{"formula": "Ag diffusion along the Σ9 (221)[1-10] symmetric tilt grain boundary in fcc Cu", "xc": "r²SCAN", "remark": "this method missed its lab check", "diffusion barrier of the Ag_CuV_Cu pair along [11-4] [eV]": 1.07, "barrier to silver migration by an interstitial or interstitialcy mechanism along [1-10] [eV]": 0.52, "barrier to silver migration by an interstitial or interstitialcy mechanism along [11-4] [eV]": 0.87}